GaAs, defect pair of the As vacancy and a substitutional N impurity at the As site; HSE06 hybrid DFT (remark: N_As–v_As can rearrange into a lower defect; v_As can rearrange into a lower defect); binding energy E_b (p-type limit, E_F = E_v, > 0 is attractive) 0.20 eV; binding energy E_b (E_F = E_v + E_g/2, > 0 is attractive) 0.17 eV; binding energy E_b (n-type limit, E_F = E_c, > 0 is attractive) 0.21 eV; binding energy E_b (neutral pair from neutral constituents, > 0 is attractive) 0.29 eV